compound; case; method; remark; result
In in place of Si at the interface of C49-TiSi2(010) on Si(001); 1.69×10¹⁴ per cm²; r2SCAN; "a nearly equal site gives another shift; the contact is strongly strained; an idealized interface; this method failed its lab check"; energy relative to the main interface site (in place of Si, in the interior of C49-TiSi2) 1.49 eV
S in place of N at the interface of TiN(111) on GaN(10-10); 3.03×10¹⁴ per cm²; r2SCAN; "the contact is strongly strained; a lone dopant may differ; an idealized interface; this method failed its lab check on Si and Ge"; "energy relative to the main interface site (in place of N, in the interior of GaN) 2.42 eV; energy relative to the main interface site (in place of N, in the sixth atomic layer of GaN) 2.08 eV; energy relative to the main interface site (in place of N, in the third atomic layer of GaN) 0.85 eV; energy relative to the main interface site (in place of N, in the first atomic layer of GaN) 0.00 eV; energy relative to the main interface site (in place of N, in the first atomic layer of TiN) 0.29 eV; energy relative to the main interface site (in place of N, in the third atomic layer of TiN) 0.29 eV"
Pt_Ni at the A-type NiSi2(111)/Si(111) interface; 1.95×10¹⁴ per cm²; r2SCAN; "an idealized interface; this method failed its lab check"; "energy relative to the main interface site (in place of Si, in the interior of Si) 1.42 eV; energy relative to the main interface site (in place of Ni, in the second atomic layer of NiSi2) 0.00 eV; energy relative to the main interface site (in place of Ni, in the interior of NiSi2) 0.25 eV"
zinc substituted for gallium or indium at the interface between In0.25Ga0.75N and the GaN(0001) substrate; 2.85×10¹⁴ per cm²; HSE06; -; "energy relative to the main interface site (in place of Ga, in the interior of GaN) 0.13 eV; energy relative to the main interface site (in place of Ga, in the first atomic layer of GaN) 0.06 eV; energy relative to the main interface site (in place of Ga, in the second atomic layer of In0.25Ga0.75N) 0.00 eV; energy relative to the main interface site (in place of Ga, in the interior of In0.25Ga0.75N) -0.03 eV"
C replacing Si at the interface between C49-TiSi2(010) and Si(001); 1.69×10¹⁴ per cm²; r2SCAN; "another sort of site lies lower; the contact is strongly strained; a lone dopant may differ; an idealized interface; this method failed its lab check"; "energy relative to the main interface site (in place of Si, in the first atomic layer of C49-TiSi2) 0.00 eV; energy relative to the main interface site (in place of Si, in the interior of C49-TiSi2) 0.68 eV"
Ga substituting for Si at the TiSi(001)/Si(111) interface; 1.95×10¹⁴ per cm²; r2SCAN; "the contact is strongly strained; an idealized interface; this method failed its lab check"; "energy relative to the main interface site (in place of Si, in the interior of Si) 0.86 eV; energy relative to the main interface site (in place of Si, in the sixth atomic layer of Si) 0.77 eV; energy relative to the main interface site (in place of Si, in the third atomic layer of Si) 0.44 eV; energy relative to the main interface site (in place of Si, in the second atomic layer of Si) 0.00 eV; energy relative to the main interface site (in place of Si, in the first atomic layer of Si) 0.20 eV; energy relative to the main interface site (in place of Si, in the second atomic layer of TiSi) 0.26 eV"
SiO2/Si(001):S_Si, interface site, rough model; 1.69×10¹⁴ per cm²; r2SCAN; "another sort of site lies lower; energies inside the oxide are probably several eV too high; a lone dopant may differ; an idealized interface; this method failed its lab check"; "energy relative to the main interface site (in place of Si, in the interior of Si) 1.31 eV; energy relative to the main interface site (in place of Si, in the third atomic layer of Si) 1.11 eV; energy relative to the main interface site (in place of Si, in the first atomic layer of Si) 2.45 eV; energy relative to the main interface site (in place of Si, in the second atomic layer of Si) 0.00 eV; energy relative to the main interface site (in place of O, in the interface) -1.47 eV; energy relative to the main interface site (in place of O, in the interior of SiO2) -0.98 eV"
zinc substituted for gallium or indium at the interface between In0.5Ga0.5As and the InP(001) substrate; 1.43×10¹⁴ per cm²; r2SCAN; -; "energy relative to the main interface site (in place of In, in the interior of InP) 0.20 eV; energy relative to the main interface site (in place of In, in the seventh atomic layer of InP) 0.19 eV; energy relative to the main interface site (in place of In, in the third atomic layer of InP) 0.11 eV; energy relative to the main interface site (in place of In, in the first atomic layer of InP) 0.03 eV; energy relative to the main interface site (in place of In, in the second atomic layer of In0.5Ga0.5As) 0.03 eV; energy relative to the main interface site (in place of Ga, in the second atomic layer of In0.5Ga0.5As) 0.00 eV"
oxygen on an interstitial interface site of a NiSi2(110) film on Si(110); 1.59×10¹⁴ per cm²; HSE06; "an idealized interface; the same calculation in r2SCAN failed its lab check"; "energy relative to the main interface site (as an interstitial, in the interior of Si) 0.04 eV; energy relative to the main interface site (as an interstitial, in the interface) -0.04 eV; energy relative to the main interface site (as an interstitial, in the interior of NiSi2) 1.55 eV"
Zn in place of Ga at the interface of Pt(001) on GaAs(001); 1.56×10¹⁴ per cm²; HSE06; "an idealized interface; the same calculation in r2SCAN failed its lab check on Si and Ge"; "energy relative to the main interface site (in place of Ga, in the interior of GaAs) 0.62 eV; energy relative to the main interface site (in place of Ga, in the third atomic layer of GaAs) 0.00 eV"
Ge substituting for Si at the NiSi(101)/Si(111) interface; 1.95×10¹⁴ per cm²; HSE06; "an idealized interface; the same calculation in r2SCAN failed its lab check"; "energy relative to the main interface site (in place of Si, in the interior of Si) 0.04 eV; energy relative to the main interface site (in place of Si, in the third atomic layer of Si) 0.02 eV; energy relative to the main interface site (in place of Si, in the second atomic layer of Si) 0.00 eV; energy relative to the main interface site (in place of Si, in the first atomic layer of Si) 0.00 eV; energy relative to the main interface site (in place of Si, in the interior of NiSi) 0.40 eV"
SiO2/Si(001) abrupt interface with P substituted for Si; 1.69×10¹⁴ per cm²; r2SCAN; "energies inside the oxide are probably several eV too high; an idealized interface; this method failed its lab check"; energy relative to the main interface site (in place of Si, in the interior of SiO2) 4.79 eV
S in place of Ge at the interface of NiGe(101) on Ge(111); 1.79×10¹⁴ per cm²; HSE06; "an idealized interface; the same calculation in r2SCAN failed its lab check"; "energy relative to the main interface site (in place of Ge, in the interior of Ge) 3.01 eV; energy relative to the main interface site (in place of Ge, in the third atomic layer of Ge) 2.39 eV; energy relative to the main interface site (in place of Ge, in the first atomic layer of NiGe) 0.00 eV; energy relative to the main interface site (in place of Ge, in the interior of NiGe) 1.68 eV"
B in place of Ge or Si at the interface of Si0.5Ge0.5 on Si(111); 1.95×10¹⁴ per cm²; r2SCAN; the alloy is an ordered stand-in; "energy relative to the main interface site (in place of Si, in the interior of Si) 0.25 eV; energy relative to the main interface site (in place of Si, in the sixth atomic layer of Si) 0.24 eV; energy relative to the main interface site (in place of Si, in the third atomic layer of Si) 0.19 eV; energy relative to the main interface site (in place of Si, in the first atomic layer of Si) 0.14 eV; energy relative to the main interface site (in place of Si, in the first atomic layer of Si0.5Ge0.5) 0.00 eV; energy relative to the main interface site (in place of Si, in the second atomic layer of Si0.5Ge0.5) 0.01 eV"
Cl interstitial at the Er3Si5/Si interface with Er3Si5(0001) ∥ Si(111); 1.3×10¹⁴ per cm²; r2SCAN; "another sort of site lies lower; a lone dopant may differ; an idealized interface; this method failed its lab check"; "energy relative to the main interface site (as an interstitial, in the interior of Si) 3.13 eV; energy relative to the main interface site (as an interstitial, in the interface) 0.00 eV; energy relative to the main interface site (in place of Si, in the interface) 0.06 eV; energy relative to the main interface site (as an interstitial, in the interior of Er3Si5) 0.73 eV; energy relative to the main interface site (in place of Si, in the interior of Er3Si5) -0.06 eV"
NiSi0.5Ge0.5(10-1)/Si0.5Ge0.5(111) contact with W_Ni at the interface; 1.88×10¹⁴ per cm²; HSE06; "a nearly equal site gives another shift; an idealized interface; the same calculation in r2SCAN failed its lab check"; "energy relative to the main interface site (in place of Ni, in the second atomic layer of NiSi0.5Ge0.5) 0.00 eV; energy relative to the main interface site (in place of Ni, in the interior of NiSi0.5Ge0.5) 0.95 eV"
In substituting for Si at the MoSi2(001)/Si(110) interface; 1.59×10¹⁴ per cm²; HSE06; "the contact is strongly strained; an idealized interface; the same calculation in r2SCAN failed its lab check"; "energy relative to the main interface site (in place of Si, in the interior of Si) 1.58 eV; energy relative to the main interface site (in place of Si, in the second atomic layer of Si) 0.97 eV; energy relative to the main interface site (in place of Si, in the first atomic layer of Si) 0.00 eV; energy relative to the main interface site (in place of Si, in the interior of MoSi2) 2.16 eV"
As substituting for Si at the CoSi(001)/Si(001) interface; 1.35×10¹⁴ per cm²; HSE06; "a nearly equal site gives another shift; the contact is strongly strained; an idealized interface; the same calculation in r2SCAN failed its lab check"; "energy relative to the main interface site (in place of Si, in the interior of Si) 0.91 eV; energy relative to the main interface site (in place of Si, in the third atomic layer of Si) 0.25 eV; energy relative to the main interface site (in place of Si, in the second atomic layer of Si) 0.05 eV; energy relative to the main interface site (in place of Si, in the first atomic layer of Si) 0.00 eV; energy relative to the main interface site (in place of Si, in the interior of CoSi) 1.90 eV"
O interstitial at the WSi2/Si interface with WSi2(110) ∥ Si(111); 1.95×10¹⁴ per cm²; r2SCAN; "another sort of site lies lower; the contact is strongly strained; an idealized interface; this method failed its lab check"; "energy relative to the main interface site (as an interstitial, in the interior of Si) 0.69 eV; energy relative to the main interface site (in place of Si, in the second atomic layer of Si) -0.42 eV; energy relative to the main interface site (as an interstitial, in the interface) 0.00 eV; energy relative to the main interface site (as an interstitial, in the interior of WSi2) 5.17 eV; energy relative to the main interface site (in place of W, in the interior of WSi2) 3.82 eV"
CoSi2(001) contact to Si(001) with Co at half-monolayer coverage and sulfur substituted for silicon at the interface; 1.69×10¹⁴ per cm²; r2SCAN; "another sort of site lies lower; the contact is strongly strained; a lone dopant may differ; an idealized interface; this method failed its lab check"; "energy relative to the main interface site (in place of Si, in the second atomic layer of CoSi2) 0.00 eV; energy relative to the main interface site (in place of Co, in the interior of CoSi2) 0.95 eV; energy relative to the main interface site (in place of Si, in the interior of CoSi2) 1.07 eV"
La in place of Ni at the interface of NiSi0.5Ge0.5(10-1) on Si0.5Ge0.5(111); 1.88×10¹⁴ per cm²; HSE06; "another sort of site lies lower; a lone dopant may differ; an idealized interface; the same calculation in r2SCAN failed its lab check"; "energy relative to the main interface site (in place of Ni, in the second atomic layer of NiSi0.5Ge0.5) 0.00 eV; energy relative to the main interface site (in place of Ni, in the interior of NiSi0.5Ge0.5) 3.41 eV"
In in place of Ge or Si at the interface of Si0.75Ge0.25 on Si(001); 1.69×10¹⁴ per cm²; r2SCAN; the alloy is an ordered stand-in; "energy relative to the main interface site (in place of Ge, in the second atomic layer of Si0.75Ge0.25) 0.05 eV; energy relative to the main interface site (in place of Si, in the second atomic layer of Si0.75Ge0.25) 0.00 eV; energy relative to the main interface site (in place of Si, in the interior of Si0.75Ge0.25) -0.05 eV"
Si0.5Ge0.5/Si(111) heterostructure with an interfacial Ge or Si atom replaced by Be; 1.95×10¹⁴ per cm²; r2SCAN; the alloy is an ordered stand-in; "energy relative to the main interface site (in place of Si, in the interior of Si) 0.57 eV; energy relative to the main interface site (in place of Si, in the sixth atomic layer of Si) 0.57 eV; energy relative to the main interface site (in place of Si, in the third atomic layer of Si) 0.53 eV; energy relative to the main interface site (in place of Si, in the first atomic layer of Si) 0.32 eV; energy relative to the main interface site (in place of Si, in the first atomic layer of Si0.5Ge0.5) 0.04 eV; energy relative to the main interface site (in place of Ge, in the second atomic layer of Si0.5Ge0.5) 0.08 eV"
GaAs/Ge(001) heterojunction with Al replacing an interfacial Ge atom; 1.55×10¹⁴ per cm²; r2SCAN; -; "energy relative to the main interface site (in place of Ge, in the interior of Ge) 0.70 eV; energy relative to the main interface site (in place of Ge, in the seventh atomic layer of Ge) 0.72 eV; energy relative to the main interface site (in place of Ge, in the third atomic layer of Ge) 0.71 eV; energy relative to the main interface site (in place of Ge, in the second atomic layer of Ge) 0.89 eV; energy relative to the main interface site (in place of Ge, in the first atomic layer of Ge) 0.00 eV"